Simulation summary

Q: What does rev-vdW-DF2 give for N(CH3)2(ads) on TiN(100), mixed N–Ti termination (surface cell area 1.07 nm²) (remark: not checked against measurements)?
A: The average formation energy ΔE_form per adsorbed species at 0.9 adsorbates/nm², with gaseous CH4, NH3 and H2 as references is 1.26 eV, the average formation energy ΔE_form per adsorbed species at 1.9 adsorbates/nm², with gaseous CH4, NH3 and H2 as references is 1.21 eV, the average formation energy ΔE_form per adsorbed species at 2.8 adsorbates/nm², with gaseous CH4, NH3 and H2 as references is 1.19 eV, the average formation energy ΔE_form per adsorbed species at 3.7 adsorbates/nm², with gaseous CH4, NH3 and H2 as references is 1.18 eV, the average formation energy ΔE_form per adsorbed species at 4.7 adsorbates/nm², with gaseous CH4, NH3 and H2 as references is 1.27 eV and the average formation energy ΔE_form per adsorbed species at 5.6 adsorbates/nm², with gaseous CH4, NH3 and H2 as references is 1.44 eV.

Q: What does rev-vdW-DF2 give for Cl/C54-TiSi2(131) (atomic adlayer, Si/Ti-terminated surface, a < b < c) (surface cell area 1.11 nm²) (remark: not checked against measurements; the surface itself rearranges)?
A: The E_f per adsorbate at 6.3 nm⁻² (average, referenced to Cl2(g)) is -2.36 eV, the E_f per adsorbate at 7.2 nm⁻² (average, referenced to Cl2(g)) is -2.26 eV and the E_f per adsorbate at 10.9 nm⁻² (average, referenced to Cl2(g)) is -1.84 eV.

Task: estimate the RPBE//rev-vdW-DF2 result for H adatom overlayer on Co/Si-terminated CoSi2(110) (surface cell area 1.21 nm²) (remark: not checked against measurements; lies above a mixture of thinner and denser layers in rev-vdW-DF2).
Answer: E_f per adsorbate at 2.5 nm⁻² (average, referenced to H2(g)) -0.16 eV

Q: What does r²SCAN+rVV10//rev-vdW-DF2 give for CN(ads) on CoAl(110), mixed Al–Co termination (surface cell area 0.91 nm²) (remark: not checked against measurements; the energy of spin polarization is rev-vdW-DF2's; may be far too high, as forms that rebuild the surface were set aside; the slab's lower magnetic state isn't used)?
A: The average formation energy ΔE_form per adsorbed species at 12.1 adsorbates/nm², with gaseous CH4, NH3 and H2 as references is 3.15 eV.